r2SCAN+rVV10 predicts that a neutral Mg atom on Ga's site in bare GaSb(110) surface (1.58 nm² simulation cell) has a mean Mg–host bond length ⟨d⟩ at a site in the outermost atomic layer of 2.77 angstrom, a mean Mg–host bond length with Mg one atomic layer below the topmost layer of 2.81 angstrom, a ⟨d(Mg–host)⟩ for Mg in atomic layer 3 of 2.75 angstrom, a mean Mg-host bond length, fourth atomic layer of 2.74 angstrom and an average Mg–host bond length for Mg in the sixth atomic layer of 2.73 angstrom.